Computed values

Formula & Symmetry & System & Theory & Remark & Result \\
\hline
amorphous Ta$_2$O$_5$ surface at a coverage of 4.7 OH per nm² & - & surface O atom (bonded to H and Ta, and to Al of the adsorbate; 2.3 Å below the adsorbate-free surface's top heavy atom) beside the adsorbed product of the step O-H* + O-AlMe2* → (O)2AlMe* + CH4 (earlier: AlMe3 monomer binds at O-H and loses Me as CH4), coverage 0.79 per nm² & r²SCAN+rVV10 & one small patch, and a learned potential made the glass; the surface is metastable, as it has a lower form; the product may have lower forms & bond length O-H 0.96 Å; bond length O-Ta 2.21 Å; bond length O-Al (to the adsorbate) 1.82 Å \\
hydroxylated ($\bar{1}$11) surface of monoclinic HfO$_2$ with 2.3 terminal OH/nm² and 2.3 bridging OH/nm² & - & band of the bend of OH bonded to two Hf (the highest in wavenumber of 4 such; one mode per cell) at the reacting site after the step O-H* + Si(nPr)Cl3 → O-Si(nPr)Cl2* + HCl, 1.3 nm² cell & r²SCAN+rVV10 & such values missed their lab check in r2SCAN+rVV10; the product may have lower forms & harmonic wavenumber 1034 cm-1; harmonic wavenumber with D in place of H 756 cm-1 \\
a single Pd adatom on bare NiAl(110) & - & - & r²SCAN+rVV10 & this method missed its lab check on metal adatoms & adsorption energy from the free atom (negative if bound) -4.218 eV \\
extra hydrogen atom in an interstitial position near the boundary between HfO$_2$/SiO$_2$ and the (001) face of Si$_{0.5}$Ge$_{0.5}$ strained to match silicon & - & 1.3 Å into the amorphous SiO2 from interface 1, the upper (001) face of Si0.5Ge0.5 against SiO2, bonded to 1 Si at charge +1, bonded to 1 Si at charge -1, Fermi level at the VBM of Si0.5Ge0.5, against H2 molecules & HSE06 & one site in one model; its rebonding leaves an atom further out short of a bond; not checked against measurements & formation energy (charge 0) 0.96 eV \\
bare (0001)-oriented slab of hexagonal La$_2$O$_3$ & - & C atom (bonded to H, N and C; one of 2 alike) of intact adsorbed pyridine, coverage 0.83 per nm² & r²SCAN ΔSCF on r²SCAN+rVV10 geometries & not checked against measurements & initial-state part of the C 1s shift (relative to C bonded to H, N and C in gaseous pyridine) 1.01 eV \\
reaction Rh(acac)(cod)* + O* → Rh(cyclo[CCH2CH2CHCHCH2CH2CH])(acac)* + OH* on Rh(211) & - & acac: acetylacetonate, cod: 1,5-cyclooctadiene & harmonic transition-state theory on RPBE//rev-vdW-DF2 & an adsorbate's ring lies on the surface, and has nearly left its metal & log10 of the backward rate constant in s⁻¹ (300 °C, per site at unit coverages) -1.5 \\
Q³ α-cristobalite SiO$_2$(101) surface (4.9 SiOH nm⁻²) & - & band of the O-H stretch of OH bonded to Ru (one mode per cell) at the reacting site after the step O-Ru(C5H5)(CO)2* + H2O → O-Ru(OH)(CO)2* + CpH (earlier: RuCpEt(CO)2 binds at O-H and loses Et as C2H6), 1.6 nm² cell & PBEsol & not checked against measurements; the product may have lower forms & infrared intensity (per cell, field normal to the surface) 34 km/mol \\
HfZrO$_4$ (hafnium zirconium oxide) & Pc, no. 7 & La$_\text{Hf}$–Ta$_\text{Hf}$, polar orthorhombic phase, Hf and Zr in alternate (001) planes, charge -1, spin 1/2, about C1 symmetry, nucleus: Ta with 7 O at 1.97 to 2.32 Å, part of the defect and with the most spin & DD-PBE0 on HSE06 geometries & - & net spin on the atom (in its Voronoi cell) 0.659 electrons \\